α-cristobalite SiO2(101) with 4.9 single silanols per nm², band of the rock of CH3 bonded to Si (mixed with the antisymmetric Si-C stretch of CH3 bonded to Si; the 4th highest in wavenumber of 4 such; one mode per cell) at the reacting site after the step O-H* + SiMe3Cl → O-SiMe2Cl* + CH4, 1.6 nm² cell
functional: rev-vdW-DF2
remark: such values missed their lab check in r2SCAN+rVV10; the product may have lower forms
harmonic frequency: 686 cm-1

diamond cubic Si (space group Fd-3m), Bi on Si's site next to interstitial C, charge +1, Cs symmetry, local vibrational mode: the highest of 3
functional: PBEsol at r2SCAN's lattice
vibrational wavenumber in the harmonic approximation using a cell with 64 sites and a single k point: 1013 cm-1